Simulation summary

We ran r2SCAN+rVV10 on tetrakis(dimethylamido)hafnium adsorbed on a full inhibitor layer of aniline (bound by aniline → C6H6N* + H*; 4.5 per nm²) on bare C54-TiSi2(001) (1.57 nm² cell) (remark: not checked against measurements; the slab has a lower form) and found that its molecular adsorption energy (negative if bound) is -0.65 eV. When BCl$_{3}$ on α-cristobalite SiO$_{2}$(101) with 2.4 trimethylsiloxy and 2.4 OH groups per nm² (intact molecule, surface coverage 0.61 nm^-2) is calculated with RPA+rSE@PBEsol//r2SCAN+rVV10 (remark: not checked against measurements; distant slab atoms move, so it may depend on the cell's size; one of several forms of this termination; at best metastable, as a reacted form is lower in r2SCAN+rVV10), the E$_{slab}$+ads − E$_{slab}$ − E$_{ads}$,free is -0.48 eV. We ran binary-encounter-Bethe (BEB) theory on Hartree-Fock orbitals with an ωB97M-V threshold on gaseous MgCl(OEt) (name: chloro(ethoxo)magnesium) (remark: not checked against measurements) and found that its σ$_{ion}$ (total, electron impact, 70 eV) is 13.0 Å², its σ$_{ion}$ (total, electron impact, 100 eV) is 12.6 Å², its σ$_{ion}$ (total, electron impact, 200 eV) is 9.88 Å², its σ$_{ion}$ (total, electron impact, 500 eV) is 5.76 Å² and its σ$_{ion}$ (total, electron impact, 1000 eV) is 3.48 Å². When HfO$_{2}$ with the monoclinic P21/c structure and dual cation substitution by Y (12.5%) and Nb (12.5%) (zero pressure, one Hf$_{24}$Y$_{4}$Nb$_{4}$O$_{64}$ SQS) is calculated with r2SCAN+rVV10, the mean static k value at fixed strain is 19.2, the smallest eigenvalue of the static ε$_{r}$ tensor at zero strain change is 15.4, the intermediate principal clamped static permittivity ε^S is 20.1 and the ε$_{max}$^S (static, largest principal value) is 22.1. We ran CCSD(T)//ωB97X-D3(BJ) on the gas-phase ion-pair dissociation e⁻ + TaClBr$_{2}$ → TaClBr⁺ + Br⁻ + e⁻ (remark: not checked against measurements; a ground state's spin is unsure) and found that its thermochemical threshold E$_{th}$(0 K) is 8.47 eV. When a surface Ru atom (bonded to 6 Al and 4 Ru, and to 2 O of the adsorbate; 0.1 Å above the adsorbate-free surface's top heavy atom) beside reacted O3 (split into 3 × O (on Al and Ru)) on clean RuAl(110) (coverage 1.00 × 10¹⁴ cm⁻²) is calculated with r2SCAN ΔSCF on r2SCAN+rVV10 geometries (remark: its lab check passed, but had no case like this; other products may be lower), the ΔE$_{B}$(Ru 3d5/2) relative to the substrate line is 0.82 eV, the initial-state term of ΔE$_{B}$(Ru 3d5/2) relative to the substrate line is 0.96 eV and the final-state term of ΔE$_{B}$(Ru 3d5/2) relative to the substrate peak is -0.14 eV. When Sc–O bond cleavage in Sc(OH)F(H$_{2}$O)-OSc(OH)$_{2}$(H$_{2}$O) (a cluster model of Sc$_{2}$O$_{3}$) by F⁻ in aqueous solution (alternative path (not the lowest found) with the incoming ligand adding to the metal first, 3 extra explicit waters, 1 M etchant) is calculated with LC-ωPBE-D3(BJ)/SMD//B3LYP-D4 (remark: this method missed its lab check; the metal has fewer neighbors than in many solids, so may react far more easily than its film; the metal may hold too few waters; ωB97M-V's barriers on metals are below measured ones; forms with a further bridge, which can be much lower, were left out), the largest free energy barrier at 25 °C measured from the reactants or any preceding minimum is 49.7 kJ/mol. When an O atom (bonded to 2 In and 1 Ga at 1.92 to 2.21 Å) in a-InGaZnO$_{4}$ (cooling rate 270 K/ps) (quenched structure 4, no defects) is calculated with r²SCAN (remark: such values missed their lab check; a learned potential made the glass; the sign means little, as η is near 1), the ¹⁷O quadrupole coupling C_Q (eQV_zz/h) is 5.02 MHz and the quadrupolar asymmetry parameter η$_{Q}$ is 0.99. When an unsupported (100) nanosheet comprising 8 cationic layers of t-Hf$_{0.5}$Zr$_{0.5}$O$_{2}$ (P42/nmc) (indices based on a 3.6 × 3.6 × 5.2 Å unit cell, layered Hf/Zr ordering, 5 adsorbed H$_{2}$O per face, 37 Å² surface cell) is calculated with LDA on r2SCAN+rVV10 geometries (remark: not checked against measurements), the energy with respect to the bulk monoclinic (P21/c) phase and isolated H$_{2}$O at 0 K is -320.3 meV per cation and the ΔE$_{bulk}$ of the parent phase relative to the m-phase (P21/c) is 84.5 meV per cation. When loss of one Cl atom from adsorbed SiCl$_{2}$I$_{2}$ to the surface, forming SiClI$_{2}$* and Cl*, on Si-terminated MoSi$_{2}$(112) in the tetragonal phase is calculated with harmonic transition-state theory on RPBE//rev-vdW-DF2 (remark: the path may rise further; the barrier may be far too high, as the path may not begin at the reactant's lowest pose; only an estimate, as no saddle converged), the log10(k$_{rev}$/s⁻¹) at 300 °C, per site at unit coverages is 0.9 and the base-10 logarithm of the reactive sticking coefficient at 300 °C is -8.1. When the reaction SiMe3(NMe2) → SiMe3* + NMe2* (with further changes of bonds; SiMe3(NMe2) = (dimethylamino)trimethylsilane) on OH-covered m-HfO$_{2}$($\bar{1}$11) (terminal hydroxyls: 2.3 nm⁻², bridging hydroxyls: 2.3 nm⁻²) (1.31 nm² surface unit cell) is calculated with r2SCAN+rVV10, the QTAIM charge of the reacting Hf atom at the transition state is 2.73 e, the QTAIM charge of the reacting O atom at the transition state is -1.35 e, the QTAIM charge of the reacting Si atom at the transition state is 2.95 e and the QTAIM charge of the reacting N atom at the transition state is -1.35 e. We ran r2SCAN+rVV10 on initially clean Ir(111) after adsorption of 3.9 F atoms per nm² (surface unit cell of 0.76 nm²) (remark: this method missed its lab check on level shifts) and found that its WF is 6.82 eV and its ΔΦ relative to the unmodified surface is 1.17 eV. We ran rev-vdW-DF2 on antifluorite diiridium phosphide and found that its d$_{min}$(Ir-Ir) is 2.787 Å and its nearest Ir–P separation is 2.414 Å. We ran HSE06 on r2SCAN geometries on Se-substituted InP (F-43m, 3.7% Se occupancy on the P site, 7.3×10²⁰ cm⁻³) (periodic dopant array, charge state q = 0, cell fixed to the undoped r2SCAN+rVV10 lattice, no SOC) (remark: not checked against measurements) and found that its Fermi-surface band velocity as a fraction of the undoped band's, corrected for folding by the dopant superlattice is 0.99, its Bloch character of the unfolded band at the Fermi energy is 96 %, its Se contribution to the band at the Fermi level is 4.0 % and its pre-doping band weight on the replaced atom at E$_{F}$ is 1.5 %. When the gas-phase reaction V(OMe)4 → VH(OMe)3 + HCHO is calculated with CCSD(T)//PBE0-D3(BJ) (remark: not checked against measurements; the saddle lies below the separated products), the enthalpy of activation, ΔH‡, at T = 298 K for one step is 217.7 kJ/mol. We ran r2SCAN+rVV10//rev-vdW-DF2 on CHCCHCHC on the (111) surface of copper (remark: the same calculation in rev-vdW-DF2 missed its lab check) and found that its formation energy relative to CH$_{4}$(g) and H$_{2}$(g) is 8.42 eV.